Task: estimate the HSE result for orthorhombic Mn-Pt-Au compound Mn2Pt3Au3 (Pmmm, orthorhombic).
Answer: density of states within about 0.2 eV of the Fermi level 0.218 states/eV per atom, spin polarisation near the Fermi level 39.67 % and largest spin moment on one atom 4.490 μB

Task: estimate the rVV10 result for C2H6Br5SeTa (Cmc21) (at 2 GPa).
Answer: calculated smallest direct gap 1.733 eV

Task: estimate the r2SCAN+D3(BJ) result for monoclinic ZrSeTe (P2_1/m, monoclinic) (at 4 gigapascals).
Answer: density of states within about 0.2 eV of the Fermi level 0.177 states/eV per atom

Task: estimate the GGA-PBEsol result for Ta2SnSi3C6 (P1).
Answer: volume 13 Å³/atom

Q: What does LAK give for tetragonal barium aluminum zirconium oxide (BaAl2ZrO6) (P4/mmm, tetragonal) (at 10 gigapascals)?
A: The calculated smallest direct gap is 2.636 eV.

Q: What does PET-OMat-S (machine-learned potential) give for orthorhombic Fe-Co-Pt-Ni compound Fe3CoPt2Ni2 (Pmmm, orthorhombic)?
A: The volume is 13 Å³/atom.

Q: What does r²SCAN give for trigonal SrSnTeO6 (P312, trigonal)?
A: The formation energy is -2.0 eV/atom.

Q: What does optPBE-vdW give for cubic Zr-Os-Co-Ga compound ZrOsCoGa (F-43m, cubic) (lattice parameters set to ZrFeCoGa values)?
A: The net magnetic moment is 0.0 μB/atom.

Task: estimate the CHGNet 0.3.0 (machine-learned potential) result for hexagonal Au-In-Ga compound Au2InGa2 (P6_3/mmc, hexagonal) (+2% uniaxial strain parallel to [0001]).
Answer: energy relative to the unstrained cell 0.378 meV/atom and uniaxial stress, positive in tension 0.211 GPa

Q: What does HSE06+BSE give for SrMgYTaO6 (F-43m) (on the lattice of BaMgYTaO6)?
A: The refractive index at 589 nm with excitons is 2.266.

Task: estimate the BLYP result for trigonal Hf-Mn-Ga compound HfMn3Ga8 (P3m1, trigonal) (at 1.5 gigapascals).
Answer: net magnetic moment 0.8 μB/atom

Task: estimate the r²SCAN result for hexagonal nickel germanide (Ni2Ge) (P-62m, hexagonal).
Answer: formation energy -0.3 eV/atom
As measured, Ni2Ge (Pnma) has a formation enthalpy of -26.3 kcal/mol (298 K).

Q: What does GGA-PBEsol give for orthorhombic Nb-Ir-Ru compound NbIr2Ru (Cmcm, orthorhombic) (lattice parameters set to NbIr2Co values)?
A: The density of states within about 0.2 eV of the Fermi level is 0.646 states/eV per atom.

Q: What does GGA-PBEsol give for orthorhombic Hf-Zr-Co-Zn compound HfZrCo2Zn2 (Amm2, orthorhombic)?
A: The volume is 15 Å³/atom.

Task: estimate the PET-OMat-S (machine-learned potential) result for hexagonal lithium barium copper antimonide (LiBa2CuSb2) (P-6m2, hexagonal).
Answer: shear modulus (Hill average) 25.12 GPa, Young's modulus (Hill average) 61.38 GPa, elastic constant C11 76.46 GPa, elastic constant C12 19.62 GPa, elastic constant C13 21.76 GPa and elastic constant C33 54.82 GPa

Task: estimate the PET-OMAD-S (machine-learned potential) result for rhombohedral BaCa2Zn2MgCd (R3m, rhombohedral).
Answer: formation energy -0.1 eV/atom